compound; space group; case; theory; remark; surface energy γ [J m-2]
Sc2NiSi3 (10-11) surface; P6/mmm, No. 191; treated as non-magnetic; r2SCAN; -; 1.54
LuYO2F2 (01-12) surface; R3m, No. 160; -; r2SCAN; -; 0.87
SrNiGe3 (101) surface; I4mm, No. 107; treated as non-magnetic; r2SCAN; -; 0.93
Sr2GaRuO6 (31-2) surface; C2/m, No. 12; -; r2SCAN; -; 1.35
RbCeTe2; R-3m; (0001) surface; r2SCAN+rVV10; -; 0.54
Pb18TiGeO22 (112) surface; I4, No. 79; -; r2SCAN+rVV10; may be polar; 0.60
Li2HgSiSe4 (230) surface; Pmn2_1, No. 31; -; r2SCAN+rVV10; -; 0.35
Fe11Ir5 (100) surface; P4/mmm, No. 123; -; r2SCAN; -; 2.77
Zn2BeO3 (101) surface; Cc, No. 9; -; r2SCAN; -; 1.21
In2HfS3 (10-2) surface; P2_1/m, No. 11; -; r2SCAN; -; 0.11
MnP-type IrSi (010) surface; Pnma, No. 62; -; r2SCAN+rVV10; -; 2.36
YRhO3 (100) surface; Pnma, No. 62; -; r2SCAN; -; 1.83
ZrBe8Sn7As12P4; P1; (011) surface; r2SCAN; perhaps lowered by a distortion; 0.92
CaMgPt2P2; Pmc21; (100) surface; r2SCAN; -; 1.11
PrPt2Zn4 (111) surface; P4_2/mnm, No. 136; -; r2SCAN; -; 1.27
VNi (105) surface; I4_1/amd, No. 141; -; r2SCAN; -; 2.66
Sr4IrZn3 (10-1) surface; Pm, No. 6; -; r2SCAN; -; 0.56
BaSrFe4O8 (10-11) surface; P-31m, No. 162; -; r2SCAN+U; -; 1.18
ilmenite-type NaNbO3; R-3; (10-14) surface; r2SCAN+rVV10; -; 0.74
Ti8ON3 (201) surface; C2/m, No. 12; -; r2SCAN; -; 1.89
BaCdGeTe4 (320) surface; Ama2, No. 40; -; r2SCAN; may be polar; 0.35
Ti4N (010) surface; Cmmm, No. 65; -; r2SCAN; -; 2.21
BiGa7Se20 (010) surface; Cm, No. 8; -; r2SCAN+rVV10; -; 0.38
Sc2Ni3Ir (21-31) surface; R-3m, No. 166; treated as non-magnetic; r2SCAN; -; 2.13
Y8As3S4 (20-1) surface; C2/m, No. 12; -; r2SCAN; -; 0.76
CuInSiS4 (121) surface; I-4, No. 82; -; r2SCAN; may be polar; 0.49
Pb2HfF8 (001) surface; C2/m, No. 12; -; r2SCAN; -; 0.17
Pd3Ag4 (110) surface; Immm, No. 71; -; r2SCAN; -; 1.15
Cs2Ag2TiS4 (001) surface; P4_2/mcm, No. 132; -; r2SCAN; -; 0.25
Y2CSe; P63/mmc; (10-11) surface; r2SCAN+rVV10; -; 1.46
HfNbGe (001) surface; Pnma, No. 62; -; r2SCAN; -; 2.27
CaLu2Co9 (10-11) surface; R-3m, No. 166; -; r2SCAN; -; 1.69